InAlP2 (P-4m2) with Zn on 12.5% of the Al sites (1.4×10²¹ cm⁻³) (ordered alloy, periodic array of neutral dopants, at the undoped r2SCAN lattice, no spin-orbit coupling) was studied in r2SCAN (remark: the same calculation in HSE06 missed its lab check), where its optical mass m_opt of the pristine host in the rigid-band approximation (RBA) at equivalent hole doping equals 0.694 mₑ and its unscreened plasma energy of the undoped host in the rigid-band approximation at the same hole concentration equals 1.64 eV.
Within LAK on r²SCAN geometries, GaP (F-43m) with a substitutional selenium concentration of 1.5×10²¹ cm⁻³ (6.25% of the phosphorus sublattice) (periodic dopants in charge state q = 0, undoped lattice parameters from r2SCAN, w/o SOC) (remark: the same calculation in HSE06 missed its lab check) is found to have an optical effective mass of the undoped host in the rigid-band approximation at the same electron concentration of 0.431 mₑ and a bare plasma frequency ωp of the pristine host under rigid-band n-type doping to the same carrier density of 2.22 eV.
Within r2SCAN, cubic SrTiO3:F (Pm-3m) with F_O on 1.23% of O sites, 6.2×10²⁰ cm⁻³ (periodic dopants in charge state q = 0, undoped lattice parameters from r2SCAN, w/o SOC) (remark: the same calculation in HSE06 missed its lab check; forms that distort the whole host were lower) is found to have an optical effective mass of the undoped host in the rigid-band approximation at the same electron concentration of 0.714 mₑ and a bare plasma frequency ωp of the pristine host under rigid-band n-type doping to the same carrier density of 1.10 eV.
Within r2SCAN, AlAs (F-43m) with a substitutional silicon concentration of 1.4×10²¹ cm⁻³ (6.25% of the aluminum sublattice) (periodic dopants in charge state q = 0, undoped lattice parameters from r2SCAN, w/o SOC) (remark: the same calculation in HSE06 missed its lab check) is found to have an optical effective mass of the undoped host in the rigid-band approximation at the same electron concentration of 0.440 mₑ and a bare plasma frequency ωp of the pristine host under rigid-band n-type doping to the same carrier density of 2.07 eV.